First-principles data

- SmNiGa (Pnma), (010) surface: RPA, on RPBE's structures H adsorption energy (RPA) -0.54 eV
- Ca2Pt2Sb (C2/c), (11-1) surface: RPA, on RPBE's structures H adsorption energy (RPA) -0.32 eV, RPA adsorption energy of CO -1.26 eV, adsorption energy difference (H minus CO) in the random phase approximation 0.94 eV
- ZnInAsSe (R3m), (11-20) surface, sites: 1: the study of adsorption in the RPA (on RPBE's orbitals and r2SCAN+rVV10's structures) H adsorption energy (RPA) 0.72 eV
- Ni3InN (Pm-3m), (100) surface, sites: 1: RPA, on RPBE's structures H adsorption energy (RPA) -0.06 eV
- Hf2Pd3Cu (P4mm), (001) surface: RPA, on RPBE's structures H adsorption energy (RPA) -0.31 eV
- Nb2SnB (P63/mmc), (0001) surface, sites: 1: RPA, on RPBE's structures H adsorption energy (RPA) -1.24 eV
- Ca6Pd5 (Immm), (011) surface: RPA, on RPBE's structures H adsorption energy (RPA) -0.49 eV, RPA adsorption energy of CO -0.67 eV, adsorption energy difference (H minus CO) in the random phase approximation 0.17 eV
- PdAu (R-3m), (01-12) surface, sites: 1: RPA, on RPBE's structures H adsorption energy (RPA) -0.41 eV, O adsorption energy (RPA) 1.72 eV, RPA adsorption energy of H relative to that of O -2.14 eV
- Ru4Rh3 (P-3m1), (0001) surface, sites: 1: RPA, on RPBE's structures H adsorption energy (RPA) -0.53 eV
- V2GaC MAX phase, (0001) surface, sites: 1: RPA, on RPBE's structures H adsorption energy (RPA) -1.06 eV, RPA adsorption energy of OH -2.11 eV, adsorption energy difference (H minus OH) in the random phase approximation 1.05 eV
- MoB (I41/amd), (001) surface, sites: 1: RPA, on RPBE's structures H adsorption energy (RPA) -0.16 eV, RPA adsorption energy of OH -0.51 eV, adsorption energy difference (H minus OH) in the random phase approximation 0.35 eV
- HfZrCN (R3m), (10-14) surface, sites: 1: RPA, on RPBE's structures H adsorption energy (RPA) 0.30 eV